amorphous oxide with a metal composition of In:Ga:Zn = 1:1:4, O atom (bonded to 1 In, 1 Ga and 2 Zn; 3.60 Å from the defect) at interstitial H (charge +1; as a hydroxyl; nearest metals Zn at 2.5 Å, Zn at 2.5 Å, Zn at 2.6 Å, Zn at 2.7 Å and Ga at 3.2 Å) by DFT-r2SCAN (remark: not checked against measurements; a learned potential made the glass; without the cell's charged background, about 0.2 eV higher per unit of positive charge; with the core hole its sign may differ) → initial-state O 1s binding energy relative to the average for oxygen in the defect-free film 0.83 eV, change in the atom's initial-state O 1s binding energy on introducing the defect 0.09 eV
a-InGaZnO₄ (cooling rate 270 K/ps), O atom (bonded to 1 In and 2 Ga; 2.45 Å from the defect) at an O vacancy holding two H (charge 0; as two H on metals; the missing O was bonded to 2 In and 2 Ga; nearest metals Ga at 1.8 Å, In at 2.1 Å, Ga at 2.4 Å, In at 2.5 Å and In at 3.6 Å) by DFT-r2SCAN (remark: not checked against measurements; a learned potential made the glass; with the core hole its sign may differ) → initial-state O 1s binding energy relative to the average for oxygen in the defect-free film 0.08 eV, change in the atom's initial-state O 1s binding energy on introducing the defect -0.31 eV
amorphous In-Ga-Zn oxide (In:Ga:Zn = 2:1:2), O atom (bonded to 1 Ga and 3 Zn; 2.71 Å from the defect) at an O vacancy holding two H (charge +2; as one H on metal and a hydroxyl; the missing O was bonded to 1 In, 1 Ga and 2 Zn; nearest metals Zn at 1.8 Å, Zn at 2.0 Å, Ga at 2.2 Å, In at 2.9 Å and Zn at 3.3 Å) by DFT-r2SCAN (remark: not checked against measurements; a learned potential made the glass; without the cell's charged background, about 0.2 eV higher per unit of positive charge; with the core hole its sign may differ) → initial-state O 1s binding energy relative to the average for oxygen in the defect-free film -0.19 eV, change in the atom's initial-state O 1s binding energy on introducing the defect 0.25 eV
amorphous indium zinc oxide with an atomic In:Zn ratio of 1:3, O atom (bonded to 4 Zn; 3.97 Å from the defect) at interstitial H (charge +1; as a hydroxyl; nearest metals Zn at 2.2 Å, Zn at 2.3 Å, In at 2.7 Å, In at 2.8 Å and Zn at 2.9 Å) by DFT-r2SCAN (remark: not checked against measurements; a learned potential made the glass; without the cell's charged background, about 0.2 eV higher per unit of positive charge; with the core hole its sign may differ) → initial-state O 1s binding energy relative to the average for oxygen in the defect-free film 0.47 eV, change in the atom's initial-state O 1s binding energy on introducing the defect 0.16 eV
amorphous oxide with a metal composition of In:Ga:Zn = 2:1:1, O atom (bonded to 4 In; 3.35 Å from the defect) at an O vacancy (charge 0; the missing O was bonded to 1 In, 1 Ga and 1 Zn; nearest metals Zn at 1.5 Å, Ga at 1.7 Å, In at 2.1 Å, Ga at 2.9 Å and Zn at 3.5 Å) by DFT-r2SCAN (remark: not checked against measurements; a learned potential made the glass; with the core hole its sign may differ) → initial-state O 1s binding energy relative to the average for oxygen in the defect-free film 0.03 eV, change in the atom's initial-state O 1s binding energy on introducing the defect 0.01 eV
amorphous Ga₂O₃, O atom (neighbours Ga at 1.87 Å (which has 4 O), Ga at 1.90 Å (4 O), Ga at 1.92 Å (4 O); 2.81 Å from the defect) at an O vacancy (charge 0; the missing O was bonded to 3 Ga; nearest metals Ga at 1.5 Å, Ga at 1.6 Å, Ga at 2.2 Å, Ga at 3.4 Å and Ga at 3.5 Å) by DFT-r2SCAN (remark: not checked against measurements; a learned potential made the glass; with the core hole its sign may differ) → initial-state O 1s binding energy relative to the average for oxygen in the defect-free film 0.79 eV, change in the atom's initial-state O 1s binding energy on introducing the defect 0.46 eV
amorphous oxide with a metal composition of In:Ga:Zn = 10:1:1, O atom (bonded to 3 In; 3.48 Å from the defect) at an O vacancy holding one H (charge -1; as H on metal; the missing O was bonded to 4 In; nearest metals In at 2.2 Å, In at 2.4 Å, In at 2.5 Å, In at 2.6 Å and In at 2.6 Å) by DFT-r2SCAN (remark: not checked against measurements; a learned potential made the glass; it may ionize in a larger cell; metals trap two of the electrons, and in HSE06 such forms are almost never as stable as charge +1; without the cell's charged background, about 0.2 eV higher per unit of positive charge; with the core hole its sign may differ) → initial-state O 1s binding energy relative to the average for oxygen in the defect-free film -0.24 eV, change in the atom's initial-state O 1s binding energy on introducing the defect -0.26 eV
amorphous In-Ga-Zn oxide (In:Ga:Zn = 1:3:6), O atom (bonded to 2 Ga and 2 Zn; to 2 Ga and 1 Zn without the defect; 3.62 Å from the defect) at interstitial H (charge -1; as H on metal; nearest metals Ga at 1.7 Å, Zn at 1.8 Å, Ga at 2.2 Å, Ga at 2.6 Å and In at 3.5 Å) by DFT-r2SCAN (remark: not checked against measurements; a learned potential made the glass; usually not the lowest form at this charge; without the cell's charged background, about 0.2 eV higher per unit of positive charge; with the core hole its sign may differ) → initial-state O 1s binding energy relative to the average for oxygen in the defect-free film 0.10 eV, change in the atom's initial-state O 1s binding energy on introducing the defect 0.11 eV
amorphous indium gallium oxide with an atomic In:Ga ratio of 1:5, O atom (bonded to 1 In and 2 Ga; 2.49 Å from the defect) at an O vacancy holding two H (charge 0; as two H on metals; the missing O was bonded to 1 In and 3 Ga; nearest metals Ga at 2.1 Å, Ga at 2.1 Å, In at 2.3 Å, Ga at 2.8 Å and In at 3.5 Å) by DFT-r2SCAN (remark: not checked against measurements; a learned potential made the glass; with the core hole its sign may differ) → initial-state O 1s binding energy relative to the average for oxygen in the defect-free film -0.17 eV, change in the atom's initial-state O 1s binding energy on introducing the defect -0.14 eV
amorphous oxide with a metal composition of In:Ga:Zn = 4:2:3, O atom (bonded to 2 In and 1 Zn; 3.92 Å from the defect) at an O vacancy holding two H (charge +2; as one H on metal and a hydroxyl; the missing O was bonded to 1 In, 1 Ga and 2 Zn; nearest metals Ga at 1.8 Å, Zn at 2.1 Å, In at 2.5 Å, Zn at 2.9 Å and Zn at 3.5 Å) by DFT-r2SCAN (remark: not checked against measurements; a learned potential made the glass; without the cell's charged background, about 0.2 eV higher per unit of positive charge; with the core hole its sign may differ) → initial-state O 1s binding energy relative to the average for oxygen in the defect-free film 0.29 eV, change in the atom's initial-state O 1s binding energy on introducing the defect 0.14 eV
amorphous oxide with a metal composition of In:Ga:Zn = 5:1:3, O atom (bonded to 3 In; 2.62 Å from the defect) at an O vacancy holding one H (charge +1; as H on metal; the missing O was bonded to 3 In and 1 Zn; nearest metals Zn at 1.6 Å, In at 2.1 Å, In at 2.6 Å, Zn at 3.0 Å and In at 3.0 Å) by DFT-r2SCAN (remark: not checked against measurements; a learned potential made the glass; without the cell's charged background, about 0.2 eV higher per unit of positive charge; with the core hole its sign may differ) → initial-state O 1s binding energy relative to the average for oxygen in the defect-free film -0.55 eV, change in the atom's initial-state O 1s binding energy on introducing the defect -0.19 eV
amorphous In-Ga-Zn oxide (In:Ga:Zn = 1:1:2), O atom (bonded to 2 In, 1 Ga and 1 Zn; 3.99 Å from the defect) at an O vacancy (charge +2; the missing O was bonded to 1 In, 1 Ga and 2 Zn; nearest metals Zn at 2.4 Å, In at 2.4 Å, Zn at 2.6 Å, Ga at 2.8 Å and Ga at 3.6 Å) by DFT-r2SCAN (remark: not checked against measurements; a learned potential made the glass; includes a lasting rearrangement of the glass; without the cell's charged background, about 0.2 eV higher per unit of positive charge; with the core hole its sign may differ) → initial-state O 1s binding energy relative to the average for oxygen in the defect-free film 0.17 eV, change in the atom's initial-state O 1s binding energy on introducing the defect -0.02 eV
amorphous indium gallium oxide with an atomic In:Ga ratio of 3:1, O atom (bonded to 3 In; to 4 In without the defect; 2.81 Å from the defect) at an O vacancy (charge +2; the missing O was bonded to 3 In; nearest metals In at 2.2 Å, In at 2.3 Å, In at 2.3 Å, In at 3.6 Å and In at 3.6 Å) by DFT-r2SCAN (remark: not checked against measurements; a learned potential made the glass; without the cell's charged background, about 0.2 eV higher per unit of positive charge; with the core hole its sign may differ) → initial-state O 1s binding energy relative to the average for oxygen in the defect-free film 0.22 eV, change in the atom's initial-state O 1s binding energy on introducing the defect 0.10 eV
amorphous gallium zinc oxide with an atomic Ga:Zn ratio of 5:1, O atom (bonded to 2 Ga and 1 Zn; 3.99 Å from the defect) at interstitial H (charge +1; as a hydroxyl; nearest metals Ga at 2.5 Å, Zn at 2.6 Å, Ga at 2.8 Å, Ga at 3.4 Å and Zn at 3.5 Å) by DFT-r2SCAN (remark: not checked against measurements; a learned potential made the glass; includes a lasting rearrangement of the glass; without the cell's charged background, about 0.2 eV higher per unit of positive charge; with the core hole its sign may differ) → initial-state O 1s binding energy relative to the average for oxygen in the defect-free film -0.30 eV, change in the atom's initial-state O 1s binding energy on introducing the defect -0.06 eV
amorphous oxide with a metal composition of In:Ga:Zn = 1:2:1, O atom (bonded to 2 In and 1 Ga; 2.96 Å from the defect) at an O vacancy holding one H (charge -1; as H on metal; the missing O was bonded to 1 In, 2 Ga and 1 Zn; nearest metals Ga at 1.8 Å, In at 2.0 Å, In at 2.2 Å, Zn at 2.5 Å and In at 3.2 Å) by DFT-r2SCAN (remark: not checked against measurements; a learned potential made the glass; the structure isn't a minimum in HSE06; metals trap two of the electrons, and in HSE06 such forms are almost never as stable as charge +1; without the cell's charged background, about 0.2 eV higher per unit of positive charge; with the core hole its sign may differ) → initial-state O 1s binding energy relative to the average for oxygen in the defect-free film -0.21 eV, change in the atom's initial-state O 1s binding energy on introducing the defect 0.18 eV
amorphous oxide with a metal composition of In:Ga:Zn = 1:3:2, O atom (bonded to 1 In, 1 Ga and 1 Zn; 3.38 Å from the defect) at an O vacancy (charge +2; the missing O was bonded to 2 In, 1 Ga and 1 Zn; nearest metals Ga at 2.1 Å, In at 2.3 Å, Zn at 2.5 Å, In at 2.7 Å and Ga at 3.6 Å) by DFT-r2SCAN (remark: not checked against measurements; a learned potential made the glass; includes a lasting rearrangement of the glass; without the cell's charged background, about 0.2 eV higher per unit of positive charge; with the core hole its sign may differ) → initial-state O 1s binding energy relative to the average for oxygen in the defect-free film -0.37 eV, change in the atom's initial-state O 1s binding energy on introducing the defect -0.21 eV